| crystal | space group | system | theory | share of the lattice thermal conductivity that is tunnelling between modes at 300 K by the Boltzmann equation in r2SCAN, with one element's mass changed [%] | share of the heat-carrying phonons' scattering that is by four-phonon collisions at 300 K by the Boltzmann equation in r2SCAN, with one element's mass changed [%] | free path beyond which half of the heat is carried at 300 K by the Boltzmann equation in r2SCAN, with one element's mass changed [nm] | lattice thermal conductivity along a at 300 K by the Boltzmann equation in r2SCAN, with one element's mass changed [W/(m K)] | lattice thermal conductivity along b at 300 K by the Boltzmann equation in r2SCAN, with one element's mass changed [W/(m K)] | lattice thermal conductivity along c at 300 K by the Boltzmann equation in r2SCAN, with one element's mass changed [W/(m K)] |
|---|---|---|---|---|---|---|---|---|---|
| Zn2SiS2 | Imm2, No. 44 | temperature: 300, grain: 20, mass of: Zn, mass: 28.0 | Boltzmann equation in r2SCAN, with Zn's mass set to 28 | 2.01 | 8.5 | 143.3 | 20.76 | 15.22 | 17.94 |
| zincblende BeSe | F-43m, No. 216 | temperature: 300, mass of: Be, mass: 1.0 | Boltzmann equation in r2SCAN+rVV10, with Be's mass set to 1 | 0.38 | 1.6 | 252.2 | 135.69 | 135.69 | 135.69 |
| SnGe2O6 | P-31m, No. 162 | temperature: 300, mass of: Sn, mass: 72.6 | Boltzmann equation in r2SCAN, with Sn's mass set to 72.6 | 1.19 | 1.7 | 102.0 | 30.88 | 30.88 | 28.02 |
| KLi2As | Pmmn, No. 59 | temperature: 300, mass of: Li, mass: 23.0 | Boltzmann equation in r2SCAN, with Li's mass set to 23 | 7.00 | 10.0 | 8.7 | 3.19 | 1.63 | 1.22 |
| zincblende GaAs | F-43m, No. 216 | temperature: 300, mass of: As, mass: 31.0 | Boltzmann equation in r2SCAN+rVV10, with As's mass set to 31 | 0.35 | 21.3 | 672.1 | 89.87 | 89.87 | 89.87 |
| CuAuSiTe3 | Cc | temperature: 300, mass of: Au, mass: 107.9 | Boltzmann equation in r2SCAN, with Au's mass set to 107.9 | 12.65 | 26.0 | 64.4 | 0.85 | 0.82 | 0.84 |
| Na6LaSb3 | R-3m, No. 166 | temperature: 300, mass of: Na, mass: 6.9 | Boltzmann equation in r2SCAN, with Na's mass set to 6.9 | 26.00 | 22.0 | 8.9 | 1.06 | 1.06 | 0.79 |
| YPaO4 | I41/amd | temperature: 300, mass of: Y, mass: 231.0 | Boltzmann equation in r2SCAN, with Y's mass set to 231 | 8.70 | 3.7 | 18.0 | 9.39 | 9.39 | 10.02 |
| MgNi3O7 | R-3, No. 148 | temperature: 300, mass of: Mg, mass: 6.0 | Boltzmann equation in r2SCAN, with Mg's mass set to 6 | 1.04 | 2.4 | 162.6 | 69.40 | 69.40 | 8.95 |
| Rb2Hg2Cd4Te7 | P4_2nm, No. 102 | temperature: 300, mass of: Rb, mass: 132.9 | Boltzmann equation in r2SCAN, with Rb's mass set to 132.9 | 37.17 | 22.7 | 5.0 | 0.22 | 0.22 | 0.42 |
| BeSiN2 | P-4m2, No. 115 | temperature: 300, mass of: Si, mass: 72.6 | Boltzmann equation in r2SCAN, with Si's mass set to 72.6 | 0.03 | 1.4 | 201.7 | 228.14 | 228.14 | 103.11 |
| Zn3BeS4 | P-43m, No. 215 | temperature: 300, mass of: Be, mass: 65.4 | Boltzmann equation in r2SCAN, with Be's mass set to 65.4 | 0.99 | 11.0 | 239.9 | 25.11 | 25.11 | 25.11 |
| Cu3TaTe4 | Fmm2, No. 42 | temperature: 300, mass of: Cu, mass: 16.0 | Boltzmann equation in r2SCAN, with Cu's mass set to 16 | 1.25 | 13.5 | 84.6 | 4.15 | 4.41 | 2.44 |
| h-MgO | P6_3/mmc, No. 194 | temperature: 300, mass of: O, mass: 24.3 | Boltzmann equation in r2SCAN, with O's mass set to 24.3 | 0.27 | 7.5 | 70.9 | 64.16 | 64.16 | 146.09 |
| spinel MgRh2O4 | Fd-3m, No. 227 | temperature: 300, mass of: Rh, mass: 58.9 | Boltzmann equation in r2SCAN, with Rh's mass set to 58.9 | 1.22 | 2.9 | 149.0 | 59.45 | 59.45 | 59.45 |
| Cu2SiTe3 | Cmc2_1, No. 36 | temperature: 300, mass of: Cu, mass: 107.9 | Boltzmann equation in r2SCAN+rVV10, with Cu's mass set to 107.9 | 1.37 | 11.5 | 198.5 | 5.02 | 4.82 | 5.21 |
| MnAlSi | I4mm, No. 107 | temperature: 300, grain: 20, mass of: Al, mass: 10.8 | Boltzmann equation in r2SCAN, with Al's mass set to 10.8 | 0.00 | 4.0 | 49.2 | 43.22 | 43.22 | 34.79 |
| CaPt3O6 | Cmmm, No. 65 | temperature: 300, mass of: Pt, mass: 75.0 | Boltzmann equation in r2SCAN, with Pt's mass set to 75 | 0.55 | 4.5 | 160.8 | 42.15 | 37.98 | 52.14 |
| ZnGeN2 | I-42d | temperature: 300, mass of: N, mass: 3.5 | Boltzmann equation in r2SCAN, with N's mass set to 3.5 | 0.36 | 2.4 | 434.0 | 75.42 | 75.42 | 88.09 |
| BeWN2 | R3m, No. 160 | temperature: 300, mass of: Be, mass: 2.0 | Boltzmann equation in r2SCAN, with Be's mass set to 2 | 0.00 | 3.0 | 297.3 | 124.30 | 124.30 | 100.79 |
| MgGa2SiP4 | I-42m, No. 121 | temperature: 300, mass of: Ga, mass: 27.0 | Boltzmann equation in r2SCAN, with Ga's mass set to 27 | 0.40 | 6.8 | 205.5 | 42.32 | 42.32 | 40.07 |
| Cu2BeSiS4 | I-4 | temperature: 300, mass of: Cu, mass: 7.0 | Boltzmann equation in r2SCAN, with Cu's mass set to 7 | 0.24 | 10.7 | 237.3 | 41.59 | 41.59 | 45.75 |
| MgSc2O4 | Fd-3m | temperature: 300, mass of: Mg, mass: 65.4 | Boltzmann equation in r2SCAN, with Mg's mass set to 65.4 | 2.88 | 3.4 | 120.3 | 22.00 | 22.00 | 22.00 |
| ordered Mg0.5Zn0.5F2 | Cmmm, No. 65 | temperature: 300, mass of: Zn, mass: 24.3 | Boltzmann equation in r2SCAN, with Zn's mass set to 24.3 | 4.00 | 10.0 | 11.4 | 12.18 | 11.63 | 18.96 |